Simulation summary

Compound & Symmetry & Method & Remark & Energy of mixing from RhTeS2 and IrTeS2 in the R-3m structure [meV/atom] \\
\hline
IrRh2Te3S6 & C2/m, no. 12 & PBEsol & doubtful: the cell and its end members may not have kept one structure & -0.204 \\
Ir2RhTe3S6 & C2/m & PET-OMAD-S (machine-learned potential) & doubtful: the cell and its end members may not have kept one structure & -2.327 \\